Computed values

Crystal, Case, Functional, Ta–Cl Wiberg BO, Ta–oxo bond order (Wiberg), Ta–OH Wiberg bond index (min), Largest Ta–O(hydroxo) Wiberg bond index, Wiberg bond index between tantalum and the aqua ligand
aqueous species TaOCl(OH)3(H2O)⁻, "distorted octahedral, S = 0", ωB97M-V/SMD//B3LYP-D4 with no outer waters, 0.31, 1.68, 0.76, 0.83, 0.29